Crystal	Space group	System	Method	Electronic density of states near the Fermi level (within about 0.2 eV) [states/eV per atom]	Strain energy [meV/atom]	Direction-averaged in-plane stress σip (positive for tension) [GPa]
TiNbCo₆	P4/mmm	-1.5% (001) biaxial strain	PBEsol	1.101	5.953	-5.581